| compound | symmetry | functional | remark | energy relative to the composition-weighted average of Al5P4As and Al5Sb4As in their I-4 forms [meV per atom] |
|---|---|---|---|---|
| Al5SbP3As | P1 | r2SCAN meta-GGA | doubtful: it includes the strain energy of another functional's geometry | 25.50 |